DFT results

With PBEsol on HSE06 geometries, we obtain for a Si dangling bond (backed by two Si and one O) with added Cl (charge 0; 0.4 Å into the amorphous SiO2 from the Si/SiO2 interface at the channel's lower face; nearest its centre are Cl at 1.0 Å, Si at 1.0 Å and O at 2.2 Å) in a stack of HfO$_{2}$/SiO$_{2}$/Si(001) stack with La doping in the dielectric (remark: atoms' shifts narrowly missed their lab check; one small model of the interface) a defect-induced Si 2p BE shift in the initial-state approximation (one atom, 1.0 Å from the defect center) of 0.61 eV, a defect-induced O 1s BE shift in the initial-state approximation (one atom, 2.2 Å from the defect center) of 0.06 eV, a defect-induced ΔE$_{B}$(Si 2p) (initial state, averaged over 2 atoms 2.9 Å from the defect center) of 0.03 eV, a defect-induced Si 2p BE shift in the initial-state approximation (one atom, 3.8 Å from the defect center) of 0.01 eV, a defect-induced ΔE$_{B}$(O 1s) (initial state, averaged over 2 atoms 3.8 Å from the defect center) of -0.03 eV and a defect-induced Si 2p BE shift in the initial-state approximation (one atom, 3.9 Å from the defect center) of 0.02 eV.
Calculations on an O atom (bonded to 4 Zn; 3.84 Å from the defect) at interstitial H (charge -1; as H on metal; nearest metals In at 1.8 Å, Zn at 2.7 Å, In at 2.8 Å, Zn at 2.9 Å and Zn at 2.9 Å) in amorphous In-Zn oxide (In:Zn = 1:5) with r2SCAN (remark: such values missed their lab check; a learned potential made the glass; usually not the lowest form at this charge; includes a lasting rearrangement of the glass) yield a ¹⁷O C_Q of 2.75 MHz and an electric field gradient asymmetry parameter of 0.49.
With HSE06, we obtain for a defect pair of a manganese-for-gallium substitution and a beryllium-for-gallium substitution in wurtzite GaN in P6$_{3}$mc, hexagonal (charge +1, spin 1, about Cs symmetry, nucleus: Ga with 4 N at 1.93 to 2.03 Å, 3.22 Å from the atom with the most spin, mean of 2 alike) a C$_{Q}$(⁶⁹Ga) of 22.9 MHz, an asymmetry parameter η of 0.16, a Voronoi spin population of the atom of 0.007 electrons, a s-orbital spin population in the atom's PAW sphere of 0.003 electrons and a p contribution to the site's PAW-sphere spin magnetisation of 0.005 electrons.
With r²SCAN molecular dynamics, we obtain for one impact of a neutral 25 eV Ar atom on m-HfO$_{2}$(001) (bare, reconstructed) (θ = 0°, aim point 0.1 Å from the topmost Hf atom, impact parameters 1.72 Å to O at the top and 0.10 Å to Hf at 0.9 Å below the top, T = 0 K, at peak force on the projectile) (remark: one trajectory, not a mean) a F$_{net}$ on the projectile of 72.6 eV/Å, a distance r from the incident particle to the nearest Hf atom of 1.57 Å, a depth z of the projectile (z = 0 at the topmost host atom, z > 0 below) of -0.60 Å and a kinetic energy of the projectile of 1.67 eV.